HSE06 gives a trigonal CrLiRb2Br6(10-10) slab [#164] (12.6 Å film) an electron affinity of 3.37 eV. r²SCAN gives an orthorhombic MoNiO4(110) slab [#63] (14.1 Å film) an electron affinity of 4.13 eV. GGA-PBEsol predicts that Pb2Sb2O4ICl [Amm2] has a formation energy of -1.26 eV/atom. r2SCAN+rVV10+SOC gives a tetragonal InRh5Ta4(110) slab [#123] (8.1 Å film) (remark: doubtful: it includes the strain energy of another functional's geometry) a surface energy of 2.78 J/m2. GW (G0W0@r2SCAN) predicts that a sheet of gamma-InSe [R3m] (1 layer) has a theoretical smallest direct gap of 3.184 eV. Experiment gives bulk InSe (rhombohedral, R3m) a smallest direct gap of 1.35 eV. HSE06 predicts that a cubic TlHgKTe(110) slab [#216] (5.7 Å film) (remark: doubtful: the cells may differ in a second way, such as a distortion that only some of them made, so their differences needn't come from the stated change) has a surface energy of 0.10 J/m2. PET-OMat-S (machine-learned potential) predicts that rhombohedral CoLa2Ba [#160] has a lowest optical phonon at the zone centre (negative if imaginary) of 34.86 cm⁻¹. r²SCAN predicts that the (11-20) surface of CdZn2Se2Te [P3m1] (8.4 Å film) has a surface energy of 0.31 J/m2. SCAN gives the point defect Cu_V in orthorhombic V2Mg3O8 [#64] (1 in 4) a theoretical gap between filled and empty levels of 0.751 eV. GGA-PBEsol predicts that a hexagonal Sc4C2SSe(11-20) slab [#187] (6.9 Å film) has a surface energy of 1.62 J/m2. r2SCAN+rVV10 gives tetragonal Al7AuSr2 [#99] a density of states within about 0.4 eV of the Fermi level of 0.279 states/eV per atom. r²SCAN gives a cubic AlCuAuMn(110) slab [#216] (8.6 Å film) a density of states within about 0.2 eV of the Fermi level of 0.344 states/eV per atom and a largest spin moment on one atom of 4.201 μB.